formula & system & theory & remark & result \\
\hline
amorphous InGaZnO$_4$ & Ga atom (bonded to 4 O; 3.51 Å from the defect) at an O vacancy with one H 4.2 Å away (charge -1; as H on metal; the missing O was bonded to 2 In, 1 Ga and 1 Zn; the metals nearest to the vacant site are In at 1.6 Å, In at 2.0 Å, Zn at 2.2 Å, Ga at 3.3 Å and Ga at 3.4 Å) & HSE06 on r2SCAN geometries & such values missed their lab check; a learned potential made the glass; metals trap two of the electrons, and in HSE06 such forms are almost never as stable as charge +1 & ⁷¹Ga NMR quadrupolar coupling parameter C_Q -11.5 MHz \\
amorphous gallium zinc oxide with an atomic Ga:Zn ratio of 1:2 & Ga atom (bonded to 4 O; 2.90 Å from the defect) at an O vacancy (charge +2; the missing O was bonded to 1 Ga and 2 Zn; nearest metals Zn at 2.3 Å, Zn at 2.6 Å, Ga at 2.9 Å, Zn at 3.1 Å and Zn at 3.1 Å) & LAK on r2SCAN geometries & such values missed their lab check; a learned potential made the glass & ⁷¹Ga NMR quadrupolar coupling parameter C_Q 26.9 MHz \\
amorphous indium gallium zinc oxide with an atomic ratio of In:Ga:Zn = 3:2:1 & Ga atom (bonded to 4 O; 3.34 Å from the defect) at interstitial H (charge -1; as H on metal; nearest metals In at 1.8 Å, In at 1.9 Å, In at 2.7 Å, In at 3.0 Å and Zn at 3.2 Å) & r²SCAN & such values missed their lab check; a learned potential made the glass; usually not the lowest form at this charge & ⁷¹Ga NMR quadrupolar coupling parameter C_Q 18.3 MHz; EFG tensor asymmetry 0.23 \\
amorphous indium gallium oxide with an atomic In:Ga ratio of 1:2 & Ga atom (bonded to 5 O; 3.29 Å from the defect) at interstitial H (charge -1; as H on metal; nearest metals Ga at 1.7 Å, In at 1.9 Å, Ga at 3.0 Å, Ga at 3.3 Å and In at 3.3 Å) & r²SCAN & such values missed their lab check; a learned potential made the glass; usually not the lowest form at this charge & ⁷¹Ga NMR quadrupolar coupling parameter C_Q 19.2 MHz; EFG tensor asymmetry 0.79 \\